Calculated properties

| Crystal | Case | Functional | Remark | Result |
|---|---|---|---|---|
| nitrogen diffusion along the Σ9 (114)[11̄0] symmetric tilt grain boundary in bcc W | - | r2SCAN | this method missed its lab check | activation energy including any defect formation (along [1-10]) 0.94 eV; activation energy including any defect formation (along [22-1]) 2.99 eV; activation energy in the easiest direction minus the bulk's 0.12 eV; activation energy in the easiest direction minus the bulk's, plus the segregation energy -2.50 eV |
| a-In–Ga–Zn–O with cation ratio In:Ga:Zn = 2:1:3 | Zn atom (bonded to 4 O; 3.80 Å from the defect) at interstitial H (charge -1; as a hydroxyl; nearest metals Zn at 2.2 Å, In at 2.4 Å, In at 2.6 Å, Zn at 2.7 Å and Zn at 2.8 Å) | LAK on r²SCAN geometries | such values missed their lab check; a learned potential made the glass; it may ionize in a larger cell; metals trap two of the electrons, and in HSE06 such forms are almost never as stable as charge +1 | quadrupole coupling C_Q of ⁶⁷Zn 23.2 MHz |
| (0001) face of β-Si₃N₄ bearing 6.0 NH₂ and 6.0 NH per 100 Å² | reaction N-Zr(NEtMe)3* + NH3 + NH3 → N-Zr(NH2)(NEtMe)2* + HNEtMe + NH3 (co-reactant's ligand exchange; following N-H* + Zr(NEtMe)4 → N-Zr(NEtMe)3* + HNEtMe; the grafted Zr is bonded to one NH and one NH2 of the surface), calculated in a cell of 1.50 square nanometers | rev-vdW-DF2//r²SCAN+rVV10 | r2SCAN+rVV10 missed its lab check on barriers; a higher saddle may lie on the way | activation barrier (from the adsorbed state) 1.28 eV; transition-state energy (relative to the separated reactants) 0.35 eV; reverse barrier (from the adsorbed products) 0.62 eV |
| SiCl₂ at Ni-terminated Ni₂Si(100) (δ phase, b < a < c axis convention) precovered by 13.4 Si per nm² | 1.05 nm² of surface per periodic cell | optB88-vdW//rev-vdW-DF2 | the same calculation in rev-vdW-DF2 missed its lab check on clean surfaces; the surface itself rearranges; the layer rearranges into a higher form than its reference, and a lower one may exist | adsorption energy (negative if bound) -2.38 eV; change in adsorption energy from the clean surface (positive if weaker) 0.18 eV |
| gas-phase dissociation Hf(MeCp)Me → Hf(MeCp) + CH3 | - | CCSD(T)//ωB97X-D3(BJ) | not checked against measurements; spin-contaminated | bond dissociation energy at 0 K 2.93 eV |
| bilayer of GaSe-type Ga2SSe (S-Ga-Ga-Se from the bottom) on GaS sliding from AbbA BccB to AbbA CaaC stacking | stacking sequence read from the bottom up, capital letters denote anions, lattice-matched by strain | r²SCAN+rVV10 | not checked against measurements | interlayer binding energy (in AbbA BccB stacking) 15.18 meV/Å²; sliding barrier (out of AbbA BccB stacking) 14.27 meV per unit cell; sliding barrier per area (out of AbbA BccB stacking) 1.259 meV/Å²; sliding barrier (out of AbbA CaaC stacking) 14.09 meV per unit cell |
| an As vacancy near the interface of pseudomorphic Al0.25Ga0.75As on GaAs(001) | 5.0 Å into the Al0.25Ga0.75As from interface 1, at a site bonded to 1 Al + 3 Ga | HSE06 | one site in one model; includes a wider rearrangement of the stack; not converged with the cell's size; this method missed its lab check | effective correlation energy U (charge -1) 0.57 eV |
| free-standing 6-cation-layer film of hexagonal P-3m1 La₂O₃ with (0001) faces | indexed on a 3.9 × 3.9 × 6.1 Å cell, 2×2 cell, bare, doped with 2 N for O and 1 O vacancy per 53 Å² cell, dopants in the outermost cation layer | one-shot HSE06 on r²SCAN+rVV10 orbitals and geometries | not checked against measurements; the k-mesh can miss a band edge | ionisation energy (face near the dopants) 4.63 eV; ionisation energy (far face) 4.90 eV; electron affinity (face near the dopants) 1.89 eV; electron affinity (far face) 2.16 eV; calculated band gap (counting any surface states) 2.74 eV |